Simulation summary

Q: What does r2SCAN ΔSCF on r2SCAN+rVV10 geometries give for an N atom (bonded to 2 H and C, and to Mo of the surface) of intact adsorbed MeNH2 on bare Mo(110) (coverage 0.89 per nm²) (remark: its lab check passed, but had no case like this)?
A: The N 1s core-level binding energy relative to E_F (calibrated against one experimental peak) is 400.02 eV.

Task: estimate the PBEsol on r2SCAN geometries result for interstitial Be in TaB2 (P6/mmm) (remark: not checked against measurements; it pushes an atom of B off its site).
Answer: heat of solution of Be from bulk beryllium 4.98 eV

Task: estimate the rev-vdW-DF2 result for the step HCOOH* → HCOO* + H* on hfac-precovered Ir(211) (1.6 hfac/nm²) (1.82 nm² cell, hfac: hexafluoroacetylacetonate).
Answer: O–H distance in the transition state, breaking bond 1.59 Å, abs(ν_imag) at the TS, rigid slab 106 cm⁻¹, q_Bader(ads) at the TS -0.31 e and ZPE correction to the forward barrier -0.16 eV

Q: What does vdW-DF2 give for C2H6 adsorbed on bare θ-TaN(0001), ending in Ta (coverage 1.12 per nm², intact) (remark: the same calculation in r2SCAN+rVV10 missed its lab check; the surface is metastable, as it has a lower form)?
A: The E_slab+ads − E_slab − E_ads,free is -0.18 eV.

Q: What does HSE06 give for arsenic on the aluminum site near the interface of Al2O3 on cation-terminated In0.5Ga0.5As(001) (1.5 Å into the amorphous Al2O3 from interface 1, the upper cation-terminated (001) face of In0.5Ga0.5As against Al2O3, at a site bonded to 4 O, Fermi level at the VBM of In0.5Ga0.5As, against grey As and fcc Al) (remark: one site in one model; a hybrid's energy for a metal is a doubtful reference; not checked against measurements)?
A: The formation energy of the defect with charge q = 0 is 4.00 eV.

Q: What does HSE06 give for the Ca-Mn pair (Ca_Ga–Mn_Ga) in wurtzite gallium nitride (net spin 3 μB at charge 0 and 4 μB at charge -1)?
A: The (-/0) acceptor level above the valence band is 1.35 eV and the (-/0) acceptor level below the conduction band is 1.86 eV.

Task: estimate the r2SCAN result for an In atom (bonded to 5 O; to 6 O without the defect; 2.31 Å from the defect) at an O vacancy (charge +2; the missing O was bonded to 2 In and 1 Ga; nearest metals Ga at 2.0 Å, In at 2.3 Å, In at 2.5 Å, Ga at 2.7 Å and In at 3.0 Å) in amorphous ternary oxide containing indium and gallium in a mole ratio of 2 to 1 (remark: not checked against measurements; a learned potential made the glass; without the cell's charged background, about 0.2 eV higher per unit of positive charge; with the core hole its sign may differ).
Answer: initial-state chemical shift of the In 1s binding energy from its mean in the defect-free film -0.06 eV and initial-state indium 1s core-electron binding energy minus that of the same atom without the defect 0.10 eV

Task: estimate the rev-vdW-DF2 result for the band of the antisymmetric Si-C stretch of CH3 bonded to Si (mixed with the rock of CH3 bonded to Si; skeletal bend at Si bonded to two C and two N; the higher in wavenumber of 2 such; one mode per cell) at the reacting site after the step N-H* + SiMe3(NMe2) → N-SiMe2(NMe2)* + CH4 on β-Si3N4(0001) with NH2 and NH coverages of 6.0 and 6.0 nm⁻² (1.5 nm² cell) (remark: not checked against measurements; the product may have lower forms).
Answer: I_IR per cell (E ⊥ surface) 8.2 km/mol